intermetallic YCuIn (space group P6_3/mmc); r2SCAN; lowest optical phonon at the zone centre (negative if imaginary): 28.74 cm⁻¹
TaMoVCrC2 (space group P4mm); r2SCAN; density: 9.769 g/cm³; mean distance to the nearest neighbour: 2.023 Å; lattice constant a: 3.102 Å; lattice constant c: 7.135 Å; mean distance from the Ta site to its 5 nearest neighbours: 2.185 Å
TiAgZnGa (space group P4mm); r2SCAN; density: 7.725 g/cm³; mean distance to the nearest neighbour: 2.757 Å; lattice constant a: 2.869 Å; lattice constant c: 7.595 Å; mean distance from the Ga site to its 12 nearest neighbours: 2.815 Å
LaFeGa5 (space group P4/mmm), on the lattice of ScFeGa5; vdW-DF-cx; density of states within about 0.2 eV of the Fermi level: 0.436 states/eV per atom
HfVSe3Te (space group P3m1), constrained to the HfSnSe3Te lattice; rVV10 (remark: without LO-TO splitting); highest zone-center phonon frequency: 190 cm⁻¹
tungsten tantalum niobium carbide (W2TaNbC4) (space group Pmmm); PBEsol (remark: without LO-TO splitting); highest zone-center phonon frequency: 698 cm⁻¹
galena (PbS) (space group Fm-3m), uniaxial [110] strain of +3%; LDA; energy relative to the unstrained cell: 4.534 meV/atom; uniaxial stress, positive in tension: 1.972 GPa
titanium carbide (Ti4C) (space group I4_1/amd); HSE06; formation energy: -0.31 eV per atom
Cs2Cd2SPo2 (space group C2/m), uniaxial [001] strain of +2%; B1WC; calculated band gap: 1.77 eV
NiAlCu2 (space group I-4m2); PBEsol; calculated band gap: 0.00 eV
Mg2Zn3S3Te2 (space group R3m), +2% uniaxial strain along [1-100], other dimensions held; CAM-B3LYP (remark: doubtful: the k-mesh, or the interpolation on it, may be too coarse); calculated band gap: 4.79 eV
tungsten germanide (WGe) (space group P2_13); HSE06 (remark: without LO-TO splitting); highest zone-center phonon frequency: 301 cm⁻¹
Cu2FeBr4 (space group I-42m); HSE03; largest spin moment on one atom: 3.622 μB
ordered Sr0.25Ba0.75S (space group R-3m); PBEsol; static dielectric constant: 13.9
ordered Rb2S0.5Se0.5 (space group P4/mmm), ε_biax = -0.5% in the (001) plane; WC; lowest optical phonon at the zone centre (negative if imaginary): 48.02 cm⁻¹
D1a WNi4, uniaxial [110] strain of -2.4%; PET-OMAD-S (machine-learned potential) (remark: without LO-TO splitting); highest zone-center phonon frequency: 271 cm⁻¹